The etch step CH2F2(g) → CH2F (on 1 Si) + F (on 1 Si) (CH2F2 breaking its C-F bond) on p(2×2) buckled-dimer reconstruction of clean Si(100) (in-plane cell area of 1.18 nm²) was studied in HSE06-D3(BJ)//r2SCAN+rVV10 (remark: not checked against measurements; its electronic state is in doubt), where its E<sub>a</sub>,rev equals 3.04 eV.
The etch step (*O)2SiF2 + HCl(g) + H2O(g) → (*O)SiClF2 + *OH + H2O(g) (HCl breaking the Si-O back bond, with H2O as the proton's relay) on hydroxylated (0001) surface of α-quartz SiO<sub>2</sub> with 9.7 geminal Si-OH groups per nm² (in-plane cell area of 1.44 nm²) was studied in HSE06-D3(BJ)//r2SCAN+rVV10 with a ωB97M-V cluster correction (remark: r2SCAN+rVV10 missed its lab check on barriers; a higher saddle may lie on the way; the saddle covers only a later part of the step; the saddle covers only part of the step), where its reverse barrier height measured from the adsorbed product state equals 0.52 eV.
a Si dangling bond (backed by two Si and one O) near the interface of HfO2/SiO2 on Si(001) (0.6 Å into the Si from interface 1, the upper (001) face of Si against SiO2, total charge 0, reaction: Si-H + HCl → Si-Cl + H2) was studied in r2SCAN (remark: one path at one site in one model; the products have a lower arrangement; not checked against measurements), where its E<sub>a</sub>,rev equals 1.93 eV and its reaction energy (negative = exothermic) equals 0.68 eV.
a Si dangling bond backed by two C and one N near the nitrided SiO2/4H-SiC(11-20) interface (0.6 Å into the 4H-SiC from interface 1, total charge +1, reaction: among the atoms of Si-H, a step that forms C-H) was studied in HSE06 (remark: one path at one site in one model; a more direct path may be much lower; the end differs between HSE06 and r2SCAN; this method missed its lab check), where its E<sub>a</sub>,rev equals 0.17 eV.
Within RPBE//r2SCAN+rVV10, the etch step (*N)SiF3 + *Si-F → *N-*Si + SiF4(g), where the two that stay were already bonded before the step (SiF4 leaving, with a neighbour's F; once the site has reacted with 2 HF) on β-Si<sub>3</sub>N<sub>4</sub>(0001) surface terminated with 6.0 F and 6.0 NH per nm² (cell area 1.50 nm²) (remark: r2SCAN+rVV10 missed its lab check on barriers; a higher saddle may lie on the way; the product is barely a minimum; the saddle covers only part of the step) is found to have an E<sub>a</sub>,rev (from the adsorbed products) of 0.17 eV.
Within RPBE, a regular Zn–O bond near the a-SiO<sub>2</sub>/a-InGaZnO<sub>4</sub> interface (model 2) (0.1 Å into the amorphous SiO2 from interface 1, total charge 0, reaction: Zn-O + H2O → Zn-OH + H-O) (remark: one path at one site in one model; no saddle lies above both ends; not checked against measurements) is found to have an E<sub>a</sub>,rev of 0.72 eV.